Computed values

## AcCrO4Cl (C2/m)
r²SCAN shifted to the HSE06 gap results
refractive index at 589 nm (along b): 1.95
refractive index at 589 nm (perpendicular to the ab plane): 2.07
refractive index at 589 nm (along a): 2.11

## rhodonite (MnSiO3) (P-1)
r²SCAN+U results
magnetisation: 0.20 T

## Sn5Bi (P6/mmm)
r²SCAN results
elastic constant (C11): 94.6 GPa
elastic constant (C12): 57.6 GPa
elastic constant (C13): 4.4 GPa
elastic constant (C33): 144 GPa
elastic constant (C44): 22.7 GPa

## CaNiAl (Pnma)
r²SCAN results
field gradient Vzz (Ca): 1.67 ×10²¹ V/m²
field gradient's asymmetry (Ca): 0.07
quadrupole coupling size (Ca): 1.64 MHz
highest NQR line (Ca): 0.352 MHz
field gradient Vzz (Ni): 1.66 ×10²¹ V/m²
field gradient's asymmetry (Ni): 0.10

## C7H9N2NaO6 (P-1)
r²SCAN+rVV10 results
mean electron effective mass: 48.00 electron masses

## SrLaGa3O7 (Cmm2)
r²SCAN results
mean Bader basin volume (Sr): 17.4 Å³
mean Bader basin volume (La): 19.0 Å³
mean Bader basin volume (Ga): 9.0 Å³
mean Bader basin volume (O): 15.7 Å³

## Ba2Zn(BO3)2 (C2/m)
HSE results
calculated band gap: 5.70 eV

## LaRu (Pnma)
r²SCAN results
absorption of a small sphere in water (400 to 700 nm): 11 μm²/μm³
absorption of a small sphere in water (700 to 1350 nm): 3.6 μm²/μm³

## MnTaNbO6 (P42nm)
r²SCAN+U shifted to the HSE06 gap results
refractive index at 589 nm (across c): 2.44
refractive index at 589 nm (along c): 2.42

## Sc2UO6 (P42/mnm)
r²SCAN results
hole mass (in the ab plane): 2.9 m_e
hole mass (along c): 1.3 m_e

## CuCr2O7·2H2O (P21/c)
r²SCAN+rVV10 shifted to the HSE06 gap results
refractive index at 589 nm (at 19° from c): 2.01
refractive index at 589 nm (along b): 2.11
refractive index at 589 nm (at 35° from a): 2.16

## Sc6Sn2Ge (P-62m)
r²SCAN results
electrons per atom (filled shells, Ge 4s): 1.4
band centre from the Fermi level (filled shells, Ge 4s): -9.01 eV
electrons per atom (filled shells, Ge 4p): 3.5
band centre from the Fermi level (filled shells, Ge 4p): -2.74 eV